Computed values

ZrHf3S8 [P1, triclinic] was studied in DFT-PBEsol, where its hole effective mass (harmonic mean over directions) equals 0.348 mₑ, its highest Γ-point phonon frequency of the simulation cell equals 379.2 cm-1 and its ZrS2–HfS2 mixing energy (Pca21 endmembers as reference) equals -0.026 meV per atom.

Within DFT-PBE, the (100) AlMn2B2 MAB phase surface [Cmmm, orthorhombic] (film thickness 5.8 Å) is found to have a surface energy per unit area of 3.13 J/m2.